Calculated properties

According to r2SCAN molecular dynamics, one impact of a neutral 25 eV Ne atom on single free-standing layer of hexagonal BN (incident along the normal, on a line that passes 0.71 Å from B at the top and 0.73 Å from N at the top, slab at 0 K) (remark: one trajectory, not a mean) has a kinetic energy of the retained atoms at the end of the 212 fs run of 9.20 eV, an increase in potential energy at the end of the 212 fs run of 11.66 eV and an energy dissipated by the damping representing the surrounding solid by the end of the 212 fs run of 2.84 eV.
According to r2SCAN molecular dynamics, one impact of a neutral 25 eV Br atom on bare Si(100), with buckled dimers (p(2×2)) (incident along the normal, aimed at a point 0.1 Å from the highest Si atom, on a line that passes 0.10 Å from Si at the top and 1.82 Å from Si 1.4 Å below the top, slab at 0 K) (remark: one trajectory, not a mean) has a kinetic energy of the retained atoms at the end of the 395 fs run of 7.13 eV, an increase in potential energy at the end of the 395 fs run of 10.36 eV and an energy dissipated by the damping representing the surrounding solid by the end of the 395 fs run of 7.32 eV.
According to r2SCAN molecular dynamics, one impact of a neutral 5 eV Cl atom on bare Ru(0001) slab (incident along the normal, on a line that passes 0.77 Å from Ru at the top and 1.30 Å from Ru 2.0 Å below the top, slab at 0 K) (remark: the total energy wasn't well conserved; one trajectory, not a mean) has a kinetic energy of the retained atoms at the end of the 395 fs run of 3.34 eV, an increase in potential energy at the end of the 395 fs run of -0.54 eV and an energy dissipated by the damping representing the surrounding solid by the end of the 395 fs run of 2.05 eV.
At the r2SCAN molecular dynamics level, one impact of a neutral 5 eV O atom on bare Cu(111) (incident along the normal, on a line that passes 0.71 Å from Cu at the top and 1.90 Å from Cu at the top, slab at 0 K) (remark: the total energy wasn't well conserved; one trajectory, not a mean) shows a kinetic energy of the retained atoms at the end of the 277 fs run of 3.26 eV, an increase in potential energy at the end of the 277 fs run of 0.34 eV and an energy dissipated by the damping representing the surrounding solid by the end of the 277 fs run of 1.02 eV.